SrLaRh2O6 in Pmn2_1, orthorhombic by r2SCAN → mean Bader basin volume (Sr) 14.9 Å³, mean Bader basin volume (La) 17.2 Å³, mean Bader basin volume (Rh) 11.2 Å³, mean Bader basin volume (O) 11.4 Å³
Co2Br3Cl in Pmm2 by HSE06 → calculated band gap 3.6 eV
SrTa2V2O11 in Cm, monoclinic by r2SCAN → mean Bader charge (Sr) 1.70 e, mean Bader charge (Ta) 3.10 e, mean Bader charge (V) 2.28 e, mean Bader charge (O) -1.13 e
TiCoPt2 in I4/mmm by r2SCAN → mean Bader charge (Ti) 1.61 e, mean Bader charge (Co) 0.28 e, mean Bader charge (Pt) -0.94 e
Rb2HgBrCl3 in Immm, orthorhombic by HSE06 → calculated band gap 2.1 eV
Rb2CaBe2S4 in C2/m, monoclinic by r2SCAN → r2SCAN gap without the coupling 3.37 eV
Ca2YAg2Al7 in R-3m, rhombohedral by r2SCAN → states at the Fermi level per eV per atom of its element (Ca 3d) 0.42, states at the Fermi level per eV per atom of its element (Y 4d) 0.69, states at the Fermi level per eV per atom of its element (Ag 4d) 0.047, states at the Fermi level per eV per atom of its element (Al 3p) 0.28
Sr2Ag(BO3)2 in C2/m, monoclinic by HSE06 → calculated band gap 2.1 eV